Q: What does HSE06 ΔSCF on r2SCAN+rVV10 geometries give for a surface Hf atom (bonded to 4 F and 4 O; 2.2 Å below the adsorbate-free surface's top heavy atom) beside intact adsorbed ZnEt2 on fluorinated monoclinic HfO2(-111), with 18.3 F per nm² (coverage 0.76 per nm²) (remark: its lab check passed, but had no case like this; the surface is metastable, as it has a lower form; its calibration, in a metal, may not carry over; a bond of the surface opens; less sure, as electrons probably drifted into a level that the hole pulls down; less sure for a transition metal in a compound)?
A: The Hf 4f7/2 core ionization energy (relative to the vacuum level of the surface with no adsorbate, calibrated using one experimental peak) is 24.90 eV.